Task: estimate the PET-MAD-S 1.6 (machine-learned potential) result for LaPdZnGe2 (I-4m2) (+1% biaxial strain in the (110) plane) (remark: without LO-TO splitting).
Answer: maximum zone-center phonon frequency (no LO-TO splitting) 208 cm^-1